Computed values

DFT-r2SCAN run on Sn2PdNiTi2 (space group Pm) finished: minimum Ti–Ni interatomic distance = 2.51 Å, minimum Ni–Sn interatomic distance = 2.55 Å, minimum Ti–Pd interatomic distance = 2.62 Å
DFT-r2SCAN run on In2IrRh (space group Pmmm) finished: minimum Rh–In interatomic distance = 2.78 Å, minimum Ir–In interatomic distance = 2.80 Å
DFT-r2SCAN run on PtTiZr2N (space group P4/mmm) finished: minimum Ti–N interatomic distance = 2.02 Å, minimum Zr–N interatomic distance = 2.22 Å, minimum Zr–Pt interatomic distance = 3.01 Å
DFT-r2SCAN run on ordered Ba0.5Ca0.5Pd5 (space group Pmmm) finished: shortest Pd–Pd distance = 2.66 Å, minimum Ca–Pd interatomic distance = 3.02 Å, minimum Ba–Pd interatomic distance = 3.17 Å
r²SCAN+U+rVV10 run on WBr2Cl2 (space group C2/m) finished: minimum W–Cl interatomic distance = 2.32 Å, minimum W–Br interatomic distance = 2.58 Å
r²SCAN+rVV10 run on NpTl2CsBr8 (space group P2/m) finished: minimum Np–Br interatomic distance = 2.75 Å, minimum Tl–Br interatomic distance = 3.03 Å, minimum Cs–Br interatomic distance = 3.59 Å
DFT-r2SCAN run on CuY2La (space group P4/mmm) finished: minimum Y–Cu interatomic distance = 2.99 Å, shortest La–La distance = 3.50 Å
DFT-r2SCAN run on Mn2La3N5 (space group Immm) finished: minimum Mn–N interatomic distance = 1.97 Å, minimum La–N interatomic distance = 2.54 Å
DFT-r2SCAN run on CuCo2 (space group P-3m1) finished: shortest Co–Co distance = 2.42 Å, shortest Cu–Cu distance = 2.48 Å
DFT-r2SCAN run on RhErGe (space group Pnma) finished: minimum Rh–Ge interatomic distance = 2.52 Å, minimum Er–Rh interatomic distance = 2.96 Å
DFT-r2SCAN run on Zn2Mg7Ba3 (space group R-3m) finished: minimum Mg–Zn interatomic distance = 2.79 Å, shortest Mg–Mg distance = 3.22 Å, minimum Ba–Mg interatomic distance = 3.74 Å, minimum Ba–Zn interatomic distance = 3.82 Å
r²SCAN+rVV10 run on Cd3MnSe4 (space group P-43m) finished: minimum Mn–Se interatomic distance = 2.53 Å, minimum Cd–Se interatomic distance = 2.64 Å